Computed values

According to r²SCAN, fluorine trapped by the titanium vacancy in CNTi2 (I4_1/amd) (F adjacent to 5 Ti and 1 C, with off-site displacement of host C) has a nearest F–Ti separation of 2.24 Å, a nearest F–C separation of 2.90 Å, a distance from F to the nearest ideal C lattice site (vacant) of 0.04 Å and a d(F–nearest vacant Ti site) of 2.2 Å.